DFT results

Q: What does r2SCAN on HSE06 geometries give for C_Si in β-Si3N4 (No. 176) (charge +1, spin 1/2, about Cs symmetry, nucleus: N with 3 Si at 1.73 to 1.75 Å, 2.77 Å from the atom with the most spin, mean of 2 alike)?
A: The ¹⁴N NQCC is -1.80 MHz and the integrated spin magnetization in the atom's Voronoi volume is 0.076 electrons.